harmonic transition-state theory on rev-vdW-DF2 gives the conversion of adsorbed HCOOH to adsorbed HCOO plus adsorbed hydrogen on Ru(10-15) covered beforehand by 1.2 DMPD per nm² (1.69 nm² cell, dmpd: 2,4-dimethylpentadienyl) (remark: this method missed its lab check on clean surfaces' barriers) a log10 of the rate constant of the forward reaction in s⁻¹ at 200 °C of 11.8, a log10 of the rate constant of the forward reaction in s⁻¹ at 300 °C of 12.2, a log10 of the rate constant of the forward reaction in s⁻¹ at 400 °C of 12.4 and a log10 of the reverse rate coefficient in s⁻¹ per surface site at 300 °C, for unit coverages of the reacting species of 0.0.
harmonic transition-state theory on rev-vdW-DF2 predicts that the elementary step Ir(CH2CHCH2)(CO)3* → Ir(CH2CHCH)(CO)3* + H* on NH-covered Ir(111) with 5.6 preadsorbed NH per nm² (lateral cell area: 1.61 nm²) (remark: this method missed its lab check on clean surfaces' barriers; a bond is so stretched that an adsorbate may be little more than its pieces; a ligand is bound by another atom than usual; the layer rearranges into a higher form than its reference, and a lower one may exist; an adsorbed state may be short-lived; the layer has a lower arrangement that the search missed; the barrier may be far too high, as the path may not begin at the reactant's lowest pose; the search may have missed a lower arrangement of the layer; may be too fast, as any rise to the separated fragments isn't counted) has a log10 of the rate constant of the forward reaction in s⁻¹ at 200 °C of 7.2, a log10 of the rate constant of the forward reaction in s⁻¹ at 300 °C of 8.3 and a log10 of the rate constant of the forward reaction in s⁻¹ at 400 °C of 9.0.
harmonic transition-state theory on RPBE//rev-vdW-DF2 predicts that the reaction cyclo[C(CHC)CH(O)CHCHCH]* → cyclo[C(CHC)CH(O)CHCCH]* + H* on Rh(100) has a log10 of the rate constant of the forward reaction in s⁻¹ at 200 °C of 3.3, a log10 of the rate constant of the forward reaction in s⁻¹ at 300 °C of 5.1, a log10 of the rate constant of the forward reaction in s⁻¹ at 400 °C of 6.3 and a log10 of the reverse rate coefficient in s⁻¹ per surface site at 300 °C, for unit coverages of the reacting species of 9.2.
harmonic transition-state theory on RPBE//rev-vdW-DF2 gives (CH3)3CNH2* → (CH3)3CNH* + H* on Hf/N-terminated HfN(100) (remark: the barrier may be too low, as DFT didn't follow the whole path) a log10 of the rate constant of the forward reaction in s⁻¹ at 200 °C of 2.6, a log10 of the rate constant of the forward reaction in s⁻¹ at 300 °C of 4.3, a log10 of the rate constant of the forward reaction in s⁻¹ at 400 °C of 5.5, a log10 of the reverse rate coefficient in s⁻¹ per surface site at 300 °C, for unit coverages of the reacting species of -2.7 and a reactive sticking coefficient at 300 °C (log10) of -10.7.
harmonic transition-state theory on optB88-vdW//rev-vdW-DF2 predicts that the reaction Co(EtCp)2* → Co(EtCp)* + (EtCp)* on Si-terminated CoSi2(111) precovered with 16.1 Si per nm² (lateral cell area: 1.49 nm²) (remark: the same calculation in rev-vdW-DF2 missed its lab check on clean surfaces' barriers; DFT didn't follow the whole path; may be too fast, as any rise to the separated fragments isn't counted) has a log10 of the rate constant of the forward reaction in s⁻¹ at 200 °C of -3.5, a log10 of the rate constant of the forward reaction in s⁻¹ at 300 °C of -0.4, a log10 of the rate constant of the forward reaction in s⁻¹ at 400 °C of 1.8 and a reactive sticking coefficient at 300 °C (log10) of -4.7.
harmonic transition-state theory on rev-vdW-DF2 gives the reaction MoHCp(CO)3* → MoH(CO)3* + (Cp)* on Mo(110) precovered with 9.1 CO per nm² (lateral cell area: 1.75 nm²) (remark: this method missed its lab check on clean surfaces' barriers; only an estimate, as no saddle converged; may be too fast, as any rise to the separated fragments isn't counted) a log10 of the rate constant of the forward reaction in s⁻¹ at 200 °C of -38.4, a log10 of the rate constant of the forward reaction in s⁻¹ at 300 °C of -28.8, a log10 of the rate constant of the forward reaction in s⁻¹ at 400 °C of -22.1 and a decadic logarithm of the reactive sticking coefficient at 300 °C in the absence of blocking by the layer of -13.8.
harmonic transition-state theory on optB88-vdW//rev-vdW-DF2 gives the surface reaction CH3C(CH)CH2* → CH3C(CH)CH* + H* over θ-CuAl2(101) (Al/Cu termination) (remark: the same calculation in rev-vdW-DF2 missed its lab check on barriers; the surface itself rearranges) a log10 of the rate constant of the forward reaction in s⁻¹ at 200 °C of 0.9, a log10 of the rate constant of the forward reaction in s⁻¹ at 300 °C of 3.1, a log10 of the rate constant of the forward reaction in s⁻¹ at 400 °C of 4.6 and a log10 of the reverse rate coefficient in s⁻¹ per surface site at 300 °C, for unit coverages of the reacting species of 4.5.
harmonic transition-state theory on optB88-vdW//rev-vdW-DF2 gives AlH(CH3)2F* → AlH(CH3)2* + F* on Al/Ru-terminated RuAl(110) (remark: the same calculation in rev-vdW-DF2 missed its lab check on barriers; the barrier may be too low, as DFT didn't follow the whole path) a log10 of the rate constant of the forward reaction in s⁻¹ at 200 °C of 5.1, a log10 of the rate constant of the forward reaction in s⁻¹ at 300 °C of 6.5, a log10 of the rate constant of the forward reaction in s⁻¹ at 400 °C of 7.5 and a log10 of the reverse rate coefficient in s⁻¹ per surface site at 300 °C, for unit coverages of the reacting species of 5.8.
harmonic transition-state theory on RPBE//rev-vdW-DF2 gives the reaction tmm* → CH2CCH2* + CH2* on Al-terminated NiAl(100) (tmm: trimethylenemethane) a log10 of the rate constant of the forward reaction in s⁻¹ at 200 °C of -8.2, a log10 of the rate constant of the forward reaction in s⁻¹ at 300 °C of -4.4, a log10 of the rate constant of the forward reaction in s⁻¹ at 400 °C of -1.7 and a log10 of the reverse rate coefficient in s⁻¹ per surface site at 300 °C, for unit coverages of the reacting species of -3.9.